DFT results

formula & symmetry & case & theory & result \\
\hline
Ba₂SiS₄ & P2₁/m & absolute temperature 300 K & r2SCAN+rVV10 & lattice thermal conductivity 1.3 W/(m K); isotopically pure lattice thermal conductivity 1.3 W/(m K); lattice thermal conductivity in 100 nm grains 0.99 W/(m K); lattice thermal diffusivity 0.94 mm²/s; isochoric heat capacity 1.39 MJ/(m³ K); heat capacity weighted anharmonic linewidth percent of frequency 2.6 \\
Li₄GeO₄ & Cmcm & electrons & r2SCAN with spin–orbit coupling & Seebeck coefficient at 900 K (doping 1e+18 per cm³) -568 μV/K; Seebeck coefficient at 900 K (doping 1e+19 per cm³) -371 μV/K; Seebeck coefficient at 900 K (doping 1e+20 per cm³) -184 μV/K \\
orthorhombic CaCsI₃ & Pnma & - & r2SCAN+rVV10 & isochoric specific heat at 298 K 0.221 J/(g K) \\
ordered AgGaSe₀.₅S₁.₅ & C2 & electrons & HSE06 with spin–orbit coupling & Seebeck coefficient at 300 K (doping 1e+18 per cm³) -272 μV/K; Seebeck coefficient at 300 K (doping 1e+19 per cm³) -106 μV/K; Seebeck coefficient at 300 K (doping 1e+20 per cm³) -28 μV/K \\